{"formula": "AgGdS2", "sg": "I41md", "xc": "r2SCAN+rVV10", "calculated density [g cm⁻³]": 6.20, "E_compound − E_competing phases [meV/atom]": 19, "atomisation energy per atom [eV atom⁻¹]": 4.92}
{"formula": "potassium chlorate", "sg": "P63mc", "lab value": "KClO3 (P21/m): density 2.34 g/cm³ (290 K)", "xc": "DFT-PBE", "calculated density [g cm⁻³]": 1.73, "E_compound − E_competing phases [meV/atom]": 101, "atomisation energy per atom [eV atom⁻¹]": 3.03}
{"formula": "FFeI6Na4", "sg": "F-43m", "xc": "r2SCAN+U", "calculated density [g cm⁻³]": 3.14, "E_compound − E_competing phases [meV/atom]": 150}
{"formula": "Ge2KPd2Sr", "sg": "P21", "xc": "DFT (r2SCAN)", "calculated density [g cm⁻³]": 5.37, "E_compound − E_competing phases [meV/atom]": 72, "electronic DOS g(EF) [per eV per atom]": 0.56}
{"formula": "As2O3", "sg": "C2", "lab value": "As2O3 (phase not stated): density 3.86 g/cm³ (printed as specific gravity)", "xc": "r2SCAN+D4", "calculated density [g cm⁻³]": 3.92}
{"formula": "lead tungstate", "sg": "I41/amd", "lab value": "PbWO4 (scheelite, I41/a): density 8.23 g/cm³ (single crystal, X-ray density, X-ray diffraction)", "xc": "DFT (r2SCAN)", "calculated density [g cm⁻³]": 7.26, "atomisation energy per atom [eV atom⁻¹]": 5.72}
{"formula": "CuPr2RbSe4", "sg": "Cmcm", "xc": "DFT-PBE", "calculated density [g cm⁻³]": 5.31, "E_compound − E_competing phases [meV/atom]": -17}
{"formula": "F6HfNb", "sg": "Fm-3m", "xc": "DFT (r2SCAN)", "calculated density [g cm⁻³]": 4.30, "E_compound − E_competing phases [meV/atom]": 220, "atomisation energy per atom [eV atom⁻¹]": 5.64}
{"formula": "KLiFe2O4", "sg": "Pc", "xc": "DFT (r2SCAN)", "calculated density [g cm⁻³]": 3.19, "E_compound − E_competing phases [meV/atom]": 35, "atomisation energy per atom [eV atom⁻¹]": 4.72}
{"formula": "Hf2Ni9Ti", "sg": "R-3m", "xc": "DFT (r2SCAN)", "calculated density [g cm⁻³]": 10.59, "E_compound − E_competing phases [meV/atom]": 16, "atomisation energy per atom [eV atom⁻¹]": 5.41, "electronic DOS g(EF) [per eV per atom]": 0.27}
{"formula": "mercury telluride", "sg": "Pnma", "lab value": "HgTe (F-43m): density 8.079 g/cm³ (single crystal, 290 K), cohesive energy 295 kJ/mol (heats of formation)", "xc": "DFT (r2SCAN)", "calculated density [g cm⁻³]": 7.74, "E_compound − E_competing phases [meV/atom]": 82, "atomisation energy per atom [eV atom⁻¹]": 1.48}
{"formula": "Ruddlesden-Popper Sr3Fe2O6", "sg": "I4/mmm", "xc": "r2SCAN+U+rVV10", "calculated density [g cm⁻³]": 5.19, "E_compound − E_competing phases [meV/atom]": -23}